{"formula": "(10-10) surface of AlN with one NH2 group bound to each outermost aluminum atom and one hydrogen atom to each outermost nitrogen atom", "case": "surface N atom (bonded to 2 H and Al, and to Ti of the adsorbate; 0.1 Å above the adsorbate-free surface's top heavy atom; one of 2 alike) beside intact adsorbed TiCl4, areal coverage of 1.08 per square nanometer", "xc": "r²SCAN on r²SCAN+rVV10 geometries", "atoms-in-molecules (AIM) charge on N in the ground state [e]": -1.53, "Bader charge of N with the core hole (hole charge included) [e]": -1.41}
{"formula": "amorphous oxide of Ga and Zn in the atomic ratio 5:1", "case": "Ga atom (bonded to 4 O; 3.32 Å from the defect) at interstitial H (charge +1; as a hydroxyl; nearest metals Ga at 2.3 Å, Ga at 2.3 Å, Ga at 2.5 Å, Ga at 3.3 Å and Ga at 3.3 Å)", "xc": "HSE06 on r²SCAN geometries", "remark": "such values missed their lab check; a learned potential made the glass", "nuclear quadrupole coupling constant C_Q of ⁷¹Ga [MHz]": 38.1}
{"formula": "initially bare Ru(10-10), after adsorbing 13.1 F per nm²", "case": "removal of one surface atom as RuF5(g), 0.92 nm² cell", "xc": "RPBE//r²SCAN+rVV10", "remark": "not checked against measurements; an upper bound; its electronic state is in doubt; r2SCAN+rVV10's magnetism here may be an artefact", "ΔE_removal at the most favorable site found, with any ligands drawn from the surface [eV]": 2.96}
{"formula": "wurtzite GaN", "sg": "P63mc", "case": "Ca on Ga's site next to F on N's site, charge 0, spin 1/2, about C1 symmetry, nucleus: N with 4 Ga at 1.93 to 1.95 Å, 4.84 Å from the atom with the most spin", "xc": "DD-PBE0 on HSE06 geometries", "remark": "this charge is never the stable one", "¹⁴N isotropic hyperfine coupling constant [MHz]": 4.93, "¹⁴N anisotropic hyperfine constant b (A∥ = a + 2b) [MHz]": 0.50, "¹⁴N nuclear quadrupole coupling constant [MHz]": -0.18, "N↑ − N↓ in the atom's Voronoi cell [electrons]": 0.010}
{"formula": "amorphous oxide of Ga and Zn in the atomic ratio 1:2", "case": "Zn atom (bonded to 4 O; 3.52 Å from the defect) at interstitial H (charge -1; as H on metal; nearest metals Ga at 1.5 Å, Ga at 2.6 Å, Zn at 2.9 Å, Zn at 3.0 Å and Ga at 3.1 Å)", "xc": "LAK on r²SCAN geometries", "remark": "such values missed their lab check; a learned potential made the glass; usually not the lowest form at this charge; includes a lasting rearrangement of the glass", "nuclear quadrupole coupling constant C_Q of ⁶⁷Zn [MHz]": 24.6}
{"formula": "A-type La2O3", "case": "vacancy on the La sublattice complexed with H at an interstitial site, charge -2, C1 but nearly Cs symmetry, atom: the defect's H, with 1 O as neighbours", "xc": "r2SCAN", "maximum eigenvalue of the atom's 3×3 on-site Hessian block (all other atoms frozen) [eV/Å²]": 48.5, "self-force constant along the middle principal axis with the rest of the lattice frozen [eV/Å²]": 1.36, "on-site IFC (softest axis, other atoms fixed) [eV/Å²]": 0.96, "H − D isotopic difference in harmonic zero-point vibrational energy (ZPVE) [meV]": 83}
{"formula": "Ir_6 supported on CH3-passivated Si(111), every top-layer Si atom capped by a single CH3", "case": "lowest-energy geometry found, no chemical reaction with the support", "xc": "rev-vdW-DF2", "remark": "the same calculation in r2SCAN+rVV10 missed its lab check; may include a change of the surface itself; an atom lies within the surface; includes the cost of raising sunken adatoms to the surface; a larger cell may hold a lower, longer shape; rests on an intact structure that is metastable against reacting with the surface", "per-atom dissociation energy of the supported cluster into isolated adatoms [eV]": -1.27}
{"formula": "C2SiTi3", "sg": "P63/mmc, No. 194", "case": "Os at an interstitial site", "xc": "r2SCAN", "remark": "not checked against measurements", "solution energy of Os relative to bulk Os [eV]": 0.86}
{"formula": "a-As2Se3", "case": "reaction As-As + HF → As-F + H-As of one molecule with one As-As bond, at one typical 2.46 Å bond, attacked As bonded to 2 Se and 1 As, leaving As bonded to 2 Se and 1 As at 88° and 105° to the bond", "xc": "r²SCAN+rVV10", "remark": "barely checked against measurements; a learned potential made the glass; probably about 0.2 eV too low, to judge by coupled cluster on molecules; the highest of 2 saddles", "TS energy (relative to the isolated molecule and bare glass) [eV]": 1.51, "ETS − E(lowest state of the molecule beside the bond) [eV]": 1.96}
{"formula": "INT2 of the aqueous acid hydrolysis of the Si–N bond in the Si(NHSiH3)2F–NHSiH3 silicon nitride model cluster with H3O⁺", "case": "3 further explicit waters, etchant at 1 mol/L, associative path; at this point: adduct", "xc": "ωB97M-V/SMD//B3LYP-D4", "Si-N Wiberg bond order (bond to the leaving group)": 0.51, "leaving-nitrogen IAO charge [e]": -0.94, "Wiberg bond index of the newly formed Si–O bond": 0.45}
{"formula": "bare β-Si3N4(10-10)", "case": "Cl atom (bonded to Si of the surface) of reacted SiH2Cl2 (split into ClH2Si (on N) and Cl (on Si)), coverage 0.76 per nm²", "xc": "HSE06 ΔSCF on r²SCAN+rVV10 geometries", "remark": "not checked against measurements; other products may be lower", "Cl 2p3/2 BE shift (reference: Cl attached to Si in SiH2Cl2 vapor) [eV]": -1.05}
{"formula": "gas-phase reaction MoH2Cp2 + SiH(NH2)3 → MoH3Cp + Si(NH2)3(cyclo[CHCHCHCHCH])", "case": "second reactant: a molecular model of a hydride on nitride; surface modeled: silicon nitride", "xc": "ωB97X-D3(BJ)", "remark": "another of the model's groups binds in the highest saddle, which may lie too low", "entropy of activation at 298 K and 1 bar relative to the separated reactants on the triplet path [J/(mol K)]": -156.6, "zero-point vibrational energy (ZPVE) contribution to the enthalpy of activation from the isolated reactants on the triplet surface [kJ mol⁻¹]": -5.5}